First-principles data

| Compound | Symmetry | Case | Theory | Remark | Work function (mean of the top and bottom faces) [eV] |
|---|---|---|---|---|---|
| CuAl2 | I4/mcm | free-standing 0.99 nm thick (110) film, 9 atomic layers, both faces Al-terminated and cut 1.35 Å above the next Al layer, with 4.9 H atoms/nm² adsorbed in an ordered layer on the top face | PBEsol on rescaled r2SCAN geometries | this method missed its lab check on elements' work functions | 4.36 |